Computed values

We ran LAK on r²SCAN geometries on a Zn atom (bonded to 4 O; 3.74 Å from the defect) at an O vacancy (charge 0; the missing O was bonded to 1 In, 1 Ga and 2 Zn; nearest metals Ga at 1.6 Å, Zn at 1.9 Å, Zn at 2.5 Å, In at 2.5 Å and Ga at 3.5 Å) in a-InGaZnO4 (cooling rate 3 K/ps) (remark: such values missed their lab check; a learned potential made the glass) and found that its nuclear quadrupole coupling constant C_Q of ⁶⁷Zn is 27.4 MHz.